{"compound": "initially clean GaAs(110) surface with Cl added to a coverage of 1.5 × 10¹⁴ cm⁻²", "system": "recoil ejection of GaCl from the surface, single 5.022 eV recoil event, entire GaCl fragment knocked perpendicularly away from the surface, initially held by 3 Ga–As bonds with its Ga atom 1.79 Å lower than the highest atom, lateral cell area 1.35 nm², 0 K", "method": "r2SCAN molecular dynamics", "local moment μ(GaCl) (within atomic spheres, t = 292.51 fs) [Bohr magnetons]": 0.01}
{"compound": "the reaction SiH2Cl2* → SiHCl2* + H* on Si-terminated NiSi2(111) precovered with 15.6 Si per nm²", "system": "1.15 nm² cell", "method": "rev-vdW-DF2", "r(Si···H) of the scissile bond in the transition structure [Å]": 1.66, "magnitude of the TS imaginary frequency with the slab atoms held fixed [cm-1]": 222, "net atomic Bader charges summed over the adsorbate in the transition state [e]": -0.34, "zero-point energy correction to the forward activation energy [eV]": -0.10}
{"compound": "amorphous oxide of Ga and Zn in the atomic ratio 1:1", "system": "Ga atom (bonded to 4 O; 3.58 Å from the defect) at an O vacancy (charge 0; the missing O was bonded to 2 Ga and 1 Zn; nearest metals Ga at 1.5 Å, Ga at 1.6 Å, Zn at 2.3 Å, Zn at 3.3 Å and Ga at 3.6 Å)", "method": "DFT-r2SCAN", "remark": "such values missed their lab check; a learned potential made the glass", "⁷¹Ga quadrupole coupling C_Q (eQV_zz/h) [MHz]": 11.1, "asymmetry ηQ of the quadrupole coupling tensor": 0.89}
{"compound": "amorphous oxide of In and Zn in the atomic ratio 2:1", "system": "In atom (neighbours O at 2.08, 2.11, 2.17, 2.25 and 2.35 Å; H at 1.81 Å; nearest metal Zn at 3.03 Å; 1.81 Å from the defect) at interstitial H (charge -1; as H on metal; nearest metals In at 1.8 Å, In at 1.8 Å, In at 3.2 Å, In at 3.5 Å and In at 3.6 Å)", "method": "DFT-r2SCAN", "remark": "not checked against measurements; a learned potential made the glass; usually not the lowest form at this charge; includes a lasting rearrangement of the glass; without the cell's charged background, about 0.2 eV higher per unit of positive charge; with the core hole its sign may differ", "In 1s binding energy shift in the initial-state approximation, relative to the In mean in the pristine film [eV]": -0.15, "initial-state In 1s core-level shift (CLS) from the same atom's binding energy in the pristine structure [eV]": 0.16}